{"compound": "scheelite HfGeO4", "system": "-1.2% biaxial strain in the (001) plane", "method": "r²SCAN", "cell length a [Å]": 4.796, "c-axis length [Å]": 10.63, "ρ [g cm⁻³]": 8.559, "mean nearest-neighbor separation [Å]": 1.820, "shortest Hf nearest-neighbour distance [Å]": 2.108, "distance from Hf to its farthest first-shell neighbor [Å]": 2.265, "experimental value": "unstrained HfGeO4 (scheelite, I41/a): a = 4.849 Å (X-ray diffraction)"}
{"compound": "ScCuS2", "space_group": "R3m", "method": "PBEsol", "ε(0)": 20.0}